Calculated properties

Task: estimate the DFT (r2SCAN) result for W_Ta in TaNi2Al5 (#139) (1 in 5).
Answer: substitution energy 1.18 eV

Q: What does DFT-PBEsol give for La4Sc4Ge4CN (#65)?
A: The volume is 21.9 Å³ per atom.